DFT results

According to ωB97X-D3(BJ), the ligand-exchange pathway from RuCl₄ + BH₃ to RuHCl₃ + BH₂Cl in the gas phase (remark: a ground state's spin is unsure) has a ΔSr(T = 298 K, P = 1 bar) of 23.6 J/(mol K) and a reaction zero-point energy change ΔE_ZPE of 4.7 kJ mol⁻¹.
At the ωB97X-D3(BJ) level, the gas-phase oxidative addition Rh(MeCp) + HI → RhH(MeCp)I shows a ΔSr(T = 298 K, P = 1 bar) of -155.4 J/(mol K) and a reaction zero-point energy change ΔE_ZPE of 12.6 kJ mol⁻¹.
According to ωB97X-D3(BJ), the gas-phase abstraction WH2Cp2 + OH → WHCp2 + H2O has a ΔSr(T = 298 K, P = 1 bar) of 15.5 J/(mol K) and a reaction zero-point energy change ΔE_ZPE of 7.5 kJ mol⁻¹.
According to ωB97X-D3(BJ), the gas-phase reaction Si(CH3)3(NHSi(CH3)3) + SiF(OSiH3)3 → SiF(CH3)3 + Si(CH3)3(NHSi(OSiH3)3) (second reactant: a molecular model of a fluoride; surface modeled: silica) has a ΔSr(T = 298 K, P = 1 bar) of -8.2 J/(mol K) and a reaction zero-point energy change ΔE_ZPE of -0.2 kJ mol⁻¹.
According to ωB97X-D3(BJ), the ligand-exchange pathway from IrF₆ + BCl₃ to IrClF₅ + BCl₂F in the gas phase has a ΔSr(T = 298 K, P = 1 bar) of 24.8 J/(mol K) and a reaction zero-point energy change ΔE_ZPE of 0.6 kJ mol⁻¹.
At the ωB97X-D3(BJ) level, the gas-phase abstraction NiCl2 + CH3 → NiCl + CH3Cl shows a ΔSr(T = 298 K, P = 1 bar) of -3.1 J/(mol K) and a reaction zero-point energy change ΔE_ZPE of 18.0 kJ mol⁻¹.
At the ωB97X-D3(BJ) level, the oxidative addition reaction MoCl₄ + N₂H₄ → Mo(NH₂)₂Cl₄ in the gas phase (remark: the path may end in a higher isomer of the product) shows a ΔSr(T = 298 K, P = 1 bar) of -187.5 J/(mol K) and a reaction zero-point energy change ΔE_ZPE of 1.1 kJ mol⁻¹.
According to ωB97X-D3(BJ), the gas-phase reaction Si(CH3)3(N(CH3)2) + SiF(OSiH3)3 → SiF(CH3)3 + Si(OSiH3)3(N(CH3)2) (second reactant: a molecular model of a fluoride; surface modeled: silica) has a ΔSr(T = 298 K, P = 1 bar) of -0.4 J/(mol K) and a reaction zero-point energy change ΔE_ZPE of -0.2 kJ mol⁻¹.
At the ωB97X-D3(BJ) level, the gas-phase reaction HfCpCl3 + Si(OH)(OSiH3)3 → Hf(OSi(OSiH3)3)CpCl2 + HCl (second reactant: a molecular model of a lone silanol; surface modeled: silica) shows a ΔSr(T = 298 K, P = 1 bar) of -62.7 J/(mol K) and a reaction zero-point energy change ΔE_ZPE of -9.4 kJ mol⁻¹.
At the ωB97X-D3(BJ) level, the gas-phase reaction CoCp(CO)2 + Si(NH2)4 → Co(NH2)(CO)2 + Si(NH2)3(cyclo[CHCHCHCHCH]) (second reactant: a molecular model of an amino group; surface modeled: silicon nitride) (remark: a ground state's spin is unsure) shows a ΔSr(T = 298 K, P = 1 bar) of 72.9 J/(mol K) and a reaction zero-point energy change ΔE_ZPE of -17.3 kJ mol⁻¹.
At the ωB97X-D3(BJ) level, the gas-phase protolysis WF6 + N2H4 → W(NH2NH)F5 + HF shows a ΔSr(T = 298 K, P = 1 bar) of -6.8 J/(mol K) and a reaction zero-point energy change ΔE_ZPE of -6.1 kJ mol⁻¹.
At the ωB97X-D3(BJ) level, the gas-phase oxidative addition Ru(C2H5)Cp(CO) + SiH4 → RuH(C2H5)(SiH3)Cp(CO) (remark: the bond is only partly broken in the product) shows a ΔSr(T = 298 K, P = 1 bar) of -147.3 J/(mol K) and a reaction zero-point energy change ΔE_ZPE of 14.7 kJ mol⁻¹.
At the ωB97X-D3(BJ) level, the ligand-exchange pathway from MoBr₄ + BH₃ to MoHBr₃ + BH₂Br in the gas phase shows a ΔSr(T = 298 K, P = 1 bar) of 33.8 J/(mol K) and a reaction zero-point energy change ΔE_ZPE of 0.8 kJ mol⁻¹.
According to ωB97X-D3(BJ), the gas-phase ligand exchange MoH2Cp2 + SiH3N(CH3)2 → MoH(N(CH3)2)Cp2 + SiH4 has a ΔSr(T = 298 K, P = 1 bar) of -31.8 J/(mol K) and a reaction zero-point energy change ΔE_ZPE of -5.1 kJ mol⁻¹.
At the ωB97X-D3(BJ) level, the gas-phase reaction MoOF4 + SiH3OH → MoO(OSiH3)F3 + HF (second reactant: a molecular model of a lone silanol, in its smallest model; surface modeled: silica) shows a ΔSr(T = 298 K, P = 1 bar) of -3.7 J/(mol K) and a reaction zero-point energy change ΔE_ZPE of -4.5 kJ mol⁻¹.
According to ωB97X-D3(BJ), the gas-phase oxidative addition Ru(CO)4 + SiH2Cl2 → RuH(SiHCl2)(CO)4 has a ΔSr(T = 298 K, P = 1 bar) of -177.3 J/(mol K) and a reaction zero-point energy change ΔE_ZPE of 5.1 kJ mol⁻¹.
According to ωB97X-D3(BJ), the gas-phase oxidative addition Ir(acac)(CO) + H2 → IrH2(acac)(CO) (acac: acetylacetonate) has a ΔSr(T = 298 K, P = 1 bar) of -116.2 J/(mol K) and a reaction zero-point energy change ΔE_ZPE of 18.1 kJ mol⁻¹.
According to ωB97X-D3(BJ), the gas-phase abstraction TaCl5 + H → TaCl4 + HCl has a ΔSr(T = 298 K, P = 1 bar) of 56.9 J/(mol K) and a reaction zero-point energy change ΔE_ZPE of 13.1 kJ mol⁻¹.
At the ωB97X-D3(BJ) level, the gas-phase ligand exchange MoO2F2 + Al(C2H5)3 → MoO2(C2H5)F + Al(C2H5)2F shows a ΔSr(T = 298 K, P = 1 bar) of 20.7 J/(mol K) and a reaction zero-point energy change ΔE_ZPE of 1.3 kJ mol⁻¹.
According to ωB97X-D3(BJ), the gas-phase protolysis Si(CH3)3(N(CH3)2) + HI → SiI(CH3)2(N(CH3)2) + CH4 has a ΔSr(T = 298 K, P = 1 bar) of -11.7 J/(mol K) and a reaction zero-point energy change ΔE_ZPE of 11.4 kJ mol⁻¹.
According to ωB97X-D3(BJ), the gas-phase silylation SiH(CH3)3 + Si2H6 → CH3SiH(CH3)SiH3 + SiH3CH3 has a ΔSr(T = 298 K, P = 1 bar) of 14.4 J/(mol K) and a reaction zero-point energy change ΔE_ZPE of 0.9 kJ mol⁻¹.
At the ωB97X-D3(BJ) level, the gas-phase reaction NH3 + Si(OH)3(Si(OH)3) → SiH(OH)3 + Si(OH)3(NH2) (second reactant: a molecular model of an oxygen vacancy, which is an Si-Si bond; surface modeled: silica) shows a ΔSr(T = 298 K, P = 1 bar) of 35.2 J/(mol K) and a reaction zero-point energy change ΔE_ZPE of -1.8 kJ mol⁻¹.
At the ωB97X-D3(BJ) level, the gas-phase reaction Hf(CH3O)(MeCp)2(CH3) + cyclo[OSiH2OSiH2] → Hf(OSiH2OSiH2CH3)(CH3O)(MeCp)2 (second reactant: a molecular model of a siloxane ring of two Si; surface modeled: silica) shows a ΔSr(T = 298 K, P = 1 bar) of -166.1 J/(mol K) and a reaction zero-point energy change ΔE_ZPE of 6.1 kJ mol⁻¹.
According to ωB97X-D3(BJ), the ligand-exchange pathway from TaF₅ + SiH(CH₃)₃ to TaHF₄ + SiF(CH₃)₃ in the gas phase has a ΔSr(T = 298 K, P = 1 bar) of 11.1 J/(mol K) and a reaction zero-point energy change ΔE_ZPE of -0.7 kJ mol⁻¹.
According to ωB97X-D3(BJ), the ligand-exchange pathway from CoCl₂ + AlH₃ to CoHCl + AlH₂Cl in the gas phase has a ΔSr(T = 298 K, P = 1 bar) of 19.0 J/(mol K) and a reaction zero-point energy change ΔE_ZPE of 0.8 kJ mol⁻¹.
According to ωB97X-D3(BJ), the gas-phase oxidative addition NbCp(CO)3 + SiH4 → NbH(SiH3)Cp(CO)3 has a ΔSr(T = 298 K, P = 1 bar) of -147.7 J/(mol K) and a reaction zero-point energy change ΔE_ZPE of 5.4 kJ mol⁻¹.
According to ωB97X-D3(BJ), the gas-phase protolysis Al(CH3)2Cl + CH3OH → Al(CH3O)(CH3)Cl + CH4 has a ΔSr(T = 298 K, P = 1 bar) of -27.3 J/(mol K) and a reaction zero-point energy change ΔE_ZPE of 1.4 kJ mol⁻¹.
At the ωB97X-D3(BJ) level, the gas-phase reaction Al(CH3CH(CH3)O)(CH3)2 + Si(OH)(OSiH3)3 → Al(CH3CH(CH3)O)(CH3)(OH) + Si(CH3)(OSiH3)3 (second reactant: a molecular model of a lone silanol; surface modeled: silica) shows a ΔSr(T = 298 K, P = 1 bar) of -41.3 J/(mol K) and a reaction zero-point energy change ΔE_ZPE of 4.6 kJ mol⁻¹.
According to ωB97X-D3(BJ), the gas-phase ligand exchange Pt(MeCp)(CH3)3 + SiH2I2 → Pt(MeCp)(CH3)2I + SiH2ICH3 has a ΔSr(T = 298 K, P = 1 bar) of -9.3 J/(mol K) and a reaction zero-point energy change ΔE_ZPE of 1.8 kJ mol⁻¹.
At the ωB97X-D3(BJ) level, the ligand-exchange pathway from HfCl₄ + Si₂H₆ to HfHCl₃ + SiH₃SiH₂Cl in the gas phase shows a ΔSr(T = 298 K, P = 1 bar) of 29.2 J/(mol K) and a reaction zero-point energy change ΔE_ZPE of -1.2 kJ mol⁻¹.
According to ωB97X-D3(BJ), the addition MoO₂Br₂(g) + N₂H₄(g) → MoO(NH₂NH)(OH)Br₂(g) has a ΔSr(T = 298 K, P = 1 bar) of -175.7 J/(mol K) and a reaction zero-point energy change ΔE_ZPE of 5.8 kJ mol⁻¹.
At the ωB97X-D3(BJ) level, the oxidative addition reaction Ni(CO)₃ + CH₃CH₂I → Ni(C₂H₅)I(CO)₃ in the gas phase (remark: the path may end in a higher isomer of the product) shows a ΔSr(T = 298 K, P = 1 bar) of -164.6 J/(mol K) and a reaction zero-point energy change ΔE_ZPE of 3.4 kJ mol⁻¹.